- La5B2N6 (C2/m), r2SCAN-optimized geometry with lattice parameters b < c < a: r2SCAN + spin-orbit coupling constant-mean-free-path ρλ (harmonic mean over the three principal axes) 66.0 ×10⁻¹⁶ Ω m²
- BaPdAs2 (barium palladium arsenide) (Cmcm), structure optimized with r2SCAN, axes chosen so that b > a > c: r2SCAN + spin-orbit coupling ρλ along the a axis at constant λ 21.0 ×10⁻¹⁶ Ω m², resistivity–mean free path product for transport along b, constant-λ approximation 70.1 ×10⁻¹⁶ Ω m², ρ₀λ product along c (constant mean free path approximation) 16.1 ×10⁻¹⁶ Ω m², constant-mean-free-path ρλ (harmonic mean over the three principal axes) 24.2 ×10⁻¹⁶ Ω m²
- D022 Al3Ta, relaxed using the r2SCAN functional: GGA-PBEsol ρλ along the a axis at constant λ 61.1 ×10⁻¹⁶ Ω m², ρ₀λ product along c (constant mean free path approximation) 43.8 ×10⁻¹⁶ Ω m², constant-mean-free-path ρλ (harmonic mean over the three principal axes) 54.0 ×10⁻¹⁶ Ω m²
- NbPdSi (niobium palladium silicide) (Pnma), geometry optimized at the r²SCAN level, axis convention b < a < c: HSE ρλ along the a axis at constant λ 17.8 ×10⁻¹⁶ Ω m², resistivity–mean free path product for transport along b, constant-λ approximation 21.9 ×10⁻¹⁶ Ω m², ρ₀λ product along c (constant mean free path approximation) 18.1 ×10⁻¹⁶ Ω m², constant-mean-free-path ρλ (harmonic mean over the three principal axes) 19.1 ×10⁻¹⁶ Ω m²
- Cr2B (I4/mcm), r2SCAN structure: HSE (remark: the lattice has imaginary phonons at 295 K in one or more functionals) ρλ along the a axis at constant λ 19.4 ×10⁻¹⁶ Ω m², ρ₀λ product along c (constant mean free path approximation) 6.36 ×10⁻¹⁶ Ω m², constant-mean-free-path ρλ (harmonic mean over the three principal axes) 11.5 ×10⁻¹⁶ Ω m²
- Nb2AlC MAX phase (P63/mmc): HSE (remark: not checked against measurements) ρλ along the a axis at constant λ 9.96 ×10⁻¹⁶ Ω m², ρ₀λ product along c (constant mean free path approximation) 43.0 ×10⁻¹⁶ Ω m², direction-averaged ρ₀λ product (constant mean free path approximation) 13.4 ×10⁻¹⁶ Ω m²
- SrAuSi3 (strontium gold silicide) (I4mm), relaxed using the r2SCAN functional: HSE ρλ along the a axis at constant λ 13.9 ×10⁻¹⁶ Ω m², ρ₀λ product along c (constant mean free path approximation) 59.8 ×10⁻¹⁶ Ω m², constant-mean-free-path ρλ (harmonic mean over the three principal axes) 18.7 ×10⁻¹⁶ Ω m²
- CaTl3 (Pm-3m), r2SCAN structure: r²SCAN ρ₀λ product (constant mean free path approximation) 10.1 ×10⁻¹⁶ Ω m²
- RuB2 (Pmmn), r2SCAN structure, axes a < c < b: HSE ρλ along the a axis at constant λ 37.4 ×10⁻¹⁶ Ω m², resistivity–mean free path product for transport along b, constant-λ approximation 14.2 ×10⁻¹⁶ Ω m², ρ₀λ product along c (constant mean free path approximation) 29.0 ×10⁻¹⁶ Ω m², constant-mean-free-path ρλ (harmonic mean over the three principal axes) 22.8 ×10⁻¹⁶ Ω m²
- BaSb2 (barium antimonide) (P2_1/m), geometry optimized at the r²SCAN level, axis convention b < a < c: HSE (remark: without dispersion, so weakly bound layers or chains may lie too far apart; its Fermi surface is small, so slight doping could change this greatly; this method found a gap on its coarse mesh, which may be false) constant-mean-free-path ρλ (harmonic mean over the three principal axes) 1300 ×10⁻¹⁶ Ω m²
- Re2N (P63/mmc), r2SCAN structure: LAK ρλ along the a axis at constant λ 10.2 ×10⁻¹⁶ Ω m², ρ₀λ product along c (constant mean free path approximation) 14.4 ×10⁻¹⁶ Ω m², constant-mean-free-path ρλ (harmonic mean over the three principal axes) 11.3 ×10⁻¹⁶ Ω m²
- Sc4BCl6 (Pbam), r2SCAN structure, axes c < a < b: r²SCAN ρλ along the a axis at constant λ 233 ×10⁻¹⁶ Ω m², resistivity–mean free path product for transport along b, constant-λ approximation 219 ×10⁻¹⁶ Ω m², ρ₀λ product along c (constant mean free path approximation) 21.1 ×10⁻¹⁶ Ω m², constant-mean-free-path ρλ (harmonic mean over the three principal axes) 53.3 ×10⁻¹⁶ Ω m²
- Li-Pb compound Li3Pb (Fm-3m), relaxed using the r2SCAN functional: r²SCAN ρ₀λ product (constant mean free path approximation) 12.8 ×10⁻¹⁶ Ω m²
- Ir-In compound IrIn3 (P4_2/mnm), relaxed using the r2SCAN functional: LAK ρλ along the a axis at constant λ 57.3 ×10⁻¹⁶ Ω m², ρ₀λ product along c (constant mean free path approximation) 44.3 ×10⁻¹⁶ Ω m², constant-mean-free-path ρλ (harmonic mean over the three principal axes) 52.2 ×10⁻¹⁶ Ω m²
- CaIn2 (P63/mmc), r2SCAN structure: GGA-PBEsol ρλ along the a axis at constant λ 43.7 ×10⁻¹⁶ Ω m², ρ₀λ product along c (constant mean free path approximation) 96.3 ×10⁻¹⁶ Ω m², constant-mean-free-path ρλ (harmonic mean over the three principal axes) 53.4 ×10⁻¹⁶ Ω m²
- SrHgPb (P63mc), r2SCAN structure: r²SCAN ρλ along the a axis at constant λ 82.7 ×10⁻¹⁶ Ω m², ρ₀λ product along c (constant mean free path approximation) 99.4 ×10⁻¹⁶ Ω m², constant-mean-free-path ρλ (harmonic mean over the three principal axes) 87.6 ×10⁻¹⁶ Ω m²